Simulation summary

Task: estimate the DFT-r2SCAN result for LiBa<sub>4</sub>Mo<sub>2</sub>N<sub>7</sub> (P2/c, No. 13).
Answer: bulk modulus 66 GPa

Q: What does DFT-r2SCAN give for ReGa31Sb8As24 (R3m)?
A: The bulk modulus is 67 GPa.

Q: What does r2SCAN+rVV10 give for Ta<sub>5</sub>Re (P4/mmm, No. 123)?
A: The bulk modulus is 234 GPa.

Q: What does DFT-r2SCAN give for CoZnSb<sub>2</sub> (P-3m1, No. 164)?
A: The bulk modulus is 93 GPa.

Task: estimate the DFT-r2SCAN result for Rb<sub>2</sub>NaAu<sub>2</sub> (C2/c, No. 15).
Answer: bulk modulus 15 GPa

Q: What does r2SCAN+rVV10 give for HfRh<sub>3</sub>B (Pm-3m, No. 221)?
A: The bulk modulus is 250 GPa.

Task: estimate the DFT-r2SCAN result for Zr<sub>5</sub>N<sub>6</sub> (C2/m, No. 12).
Answer: bulk modulus 219 GPa

Task: estimate the r2SCAN+U result for Ca2W3O8 (Cm).
Answer: bulk modulus 147 GPa

Q: What does DFT-r2SCAN give for TiMoB<sub>2</sub> (Amm2, No. 38)?
A: The bulk modulus is 276 GPa.

Q: What does DFT-r2SCAN give for SmRh (Pm-3m)?
A: The bulk modulus is 110 GPa.

Q: What does r2SCAN+rVV10 give for Sc<sub>3</sub>Bi<sub>2</sub>Se (Fddd, No. 70)?
A: The bulk modulus is 72 GPa.

Q: What does r2SCAN+rVV10 give for ordered SrSe<sub>0.5</sub>S<sub>0.5</sub> (R-3m, No. 166)?
A: The bulk modulus is 50 GPa.